Computed values

PET-OMat-S+D3(BJ) (machine-learned potential) run on Ga2SSeTe [No. 6] finished: mean atomic volume = 24.4 Å^3/atom
r2SCAN run on Mn3AuN [No. 115], biaxially strained by +3% in the (110) plane (remark: doubtful: two programs disagree under PBEsol) finished: absorption index k at 589 nm = 2.632
HSE06 run on SrCa3Ge6 [Pm] finished: mean atomic volume = 28.7 Å^3/atom
MS-B86bl run on MnIrO4 [No. 26] (remark: doubtful) finished: D(E) averaged from about 0.4 eV below to about 0.4 eV above E_F = 0.434 states/eV per atom, largest atomic spin magnetic moment = 2.986 Bohr magnetons
HSEsol run on Sr4CaCu [No. 123] finished: incompressibility = 15 GPa
MACE-MPA-0 (machine-learned potential) run on WIr2Co [No. 63] finished: incompressibility = 366 GPa
MACE-MPA-0 (machine-learned potential) run on ZrCrAs [No. 62] finished: ΔH_f = -0.64 eV per atom
TASK run on NaMg2InSe4 [No. 40] finished: calculated energy band gap = 2.30 eV
r2SCAN run on Ag4SiGeS6 [No. 1], under uniaxial strain of +1% in the [100] direction finished: mean atomic volume = 21.7 Å^3/atom
rVV10 run on MoNbS4 [No. 59] finished: lowest q = 0 optical phonon frequency ν_opt (minus sign if imaginary) = 23.48 1/cm
r2SCAN run on Ru2NiAgAl6 [No. 38] finished: ΔH_f = -0.50 eV per atom
LDA run on BaIrRhO6 [No. 162] (remark: doubtful: it includes the strain energy of another functional's geometry) finished: ΔH_f = -1.69 eV per atom
LDA (VWN) run on WSSe [P-3m1] (remark: doubtful: it includes the strain energy of another functional's geometry) finished: energy difference ΔE with respect to the P3m1 ordered configuration = -0.093 meV per atom
PBEsol run on Ca2NdRuO6 [No. 225], lattice fixed to that of Ba2NdRuO6 (remark: doubtful) finished: magnetic moment per atom = 0.04 μ_B/atom
rVV10 run on C12H8O4S4 [C2221] finished: calculated energy band gap = 1.40 eV
PBEsol0 run on ZrSn3Se8 [P-3m1], +1.12% shear strain between [11-20] and [0001] finished: calculated energy band gap = 1.53 eV
PBEsol+DMFT run on TiPtAl [No. 194] finished: largest local d moment surviving at long times in the paramagnet = 0.240 Bohr magnetons, max. d-shell μ_inst = 1.624 Bohr magnetons, m*/m_band = 1.208
PET-MAD-S 1.6 (machine-learned potential) run on LiCaLuF6 [P3] finished: polycrystalline shear modulus in the Voigt-Reuss-Hill approximation = 46.36 GPa, VRH-averaged elastic modulus E = 118.1 GPa, elastic stiffness c11 = 126.8 GPa, elastic stiffness c12 = 55.60 GPa, elastic stiffness c13 = 63.74 GPa, elastic stiffness c33 = 173.0 GPa
HSE06 run on rhombohedral perovskite LaAlO3, [1-100], [11-20] shear strain component = +1.2% (remark: doubtful) finished: hole effective mass (harmonic mean over directions) = 1.465 mₑ
r2SCAN run on AlCrRh4Ga2 [No. 123] finished: mean atomic volume = 13.5 Å^3/atom
PBEsol run on Nb4B2GeSe [No. 187] finished: calculated energy band gap = 0.00 eV
EV93 run on USiO4 [No. 141] finished: magnetic moment per atom = 0.33 μ_B/atom
PBEsol run on NbV5C3 [No. 157] finished: incompressibility = 231 GPa
PBEsol run on Cs2TaOBr5 [I4mm] finished: orientationally averaged electronic relative permittivity ε_r,∞ = 3.450, static refractive index n(0) averaged over directions = 1.857